First-principles data

PBEsol gives wurtzite AlN with Zn on 16.7% of the cation sites and Hf on 16.7% of the cation sites (stress-free, one quasi-random Al32Zn8Hf8N48 cell) a static permittivity perpendicular to c (at fixed strain) of 10.09 and a static permittivity along c (at fixed strain) of 13.92. PBEsol predicts that wurtzite ZnO co-doped with Na (4.17% of cation sites) and In (4.17% of cation sites) (stress-free, one quasi-random Zn44Na2In2O48 cell) (remark: not checked against measurements) has a static permittivity perpendicular to c (at fixed strain) of 10.12 and a static permittivity along c (at fixed strain) of 11.15. LDA predicts that wurtzite AlN co-doped with Be (12.5% of cation sites) and Zr (12.5% of cation sites) (stress-free, one quasi-random Al36Be6Zr6N48 cell) (remark: linear only in small fields) has a static permittivity perpendicular to c (at fixed strain) of 10.04 and a static permittivity along c (at fixed strain) of 15.53. HSE06 predicts that wurtzite GaN:Mg (12.5% of cation sites) with compensating N vacancies (4.17% of N sites) (stress-free, one quasi-random Ga42Mg6N46 cell) (remark: not checked against measurements) has a static permittivity perpendicular to c (at fixed strain) of 9.31 and a static permittivity along c (at fixed strain) of 10.49. PBEsol predicts that wurtzite AlN with Zn on 16.7% of the cation sites and Si on 16.7% of the cation sites ((0001) film at +1% biaxial strain, one quasi-random Al32Zn8Si8N48 cell) (remark: not checked against measurements) has a static permittivity perpendicular to c (at fixed strain) of 9.32 and a static permittivity along c (at fixed strain) of 10.55. r2SCAN gives wz-AlN with a cation-site In concentration of 16.7% ((0001) film at -3% biaxial strain, one quasi-random Al40In8N48 cell) (remark: not checked against measurements) a static permittivity perpendicular to c (at fixed strain) of 7.97 and a static permittivity along c (at fixed strain) of 9.32. HSE06 gives wz-Al0.75Sc0.25N with a cation-site La concentration of 8.33% (stress-free, one quasi-random Al32Sc12La4N48 cell) a static permittivity perpendicular to c (at fixed strain) of 10.49 and a static permittivity along c (at fixed strain) of 14.46. PBEsol gives wurtzite AlN with Si on 8.33% of the cation sites and C on 8.33% of the anion sites (stress-free, one quasi-random Al44Si4C4N44 cell) a static permittivity perpendicular to c (at fixed strain) of 8.61 and a static permittivity along c (at fixed strain) of 10.34. PBEsol gives wz-AlN with a cation-site Lu concentration of 33.3% ((0001) film at -3% biaxial strain, one quasi-random Al32Lu16N48 cell) (remark: not checked against measurements) a static permittivity perpendicular to c (at fixed strain) of 9.68 and a static permittivity along c (at fixed strain) of 11.43. PBEsol gives wz-AlN with a cation-site Lu concentration of 8.33% ((0001) film at -2% biaxial strain, one quasi-random Al44Lu4N48 cell) (remark: not checked against measurements) a static permittivity perpendicular to c (at fixed strain) of 8.45 and a static permittivity along c (at fixed strain) of 10.04. r2SCAN gives wurtzite AlN co-doped with Zn (4.17% of cation sites) and Sn (4.17% of cation sites) (stress-free, one quasi-random Al44Zn2Sn2N48 cell) a static permittivity perpendicular to c (at fixed strain) of 8.08 and a static permittivity along c (at fixed strain) of 9.53. r2SCAN+rVV10 gives wz-AlN with a cation-site B concentration of 16.7% ((0001) film at +3% biaxial strain, one quasi-random Al40B8N48 cell) (remark: not checked against measurements) a static permittivity perpendicular to c (at fixed strain) of 9.56 and a static permittivity along c (at fixed strain) of 10.42.